| Crystal | Symmetry | Case | Functional | Result |
|---|---|---|---|---|
| B4PAs2Sb | Cm | (010) surface, 6.8 Å film | DFT-r2SCAN | surface energy per unit area 1.4 J/m^2 |
| H8CdCuO4Cl4 | P-1 | neutral Cd interstitial, 36-atom cell | vdW-DF-cx | total spin magnetic moment of the cell 0.000 μB; maximum local spin moment 0.000 μB |
| CsLiI2 | Immm | (100) surface, 11.7 Å film | DFT-PBEsol | conduction band minimum below the vacuum level 1.9 eV |
| (10-10) LaIrSn surface | #189 | d_slab = 12.9 Å | DFT-r2SCAN | DOS within ~0.2 eV of E_F 0.713 states/eV per atom |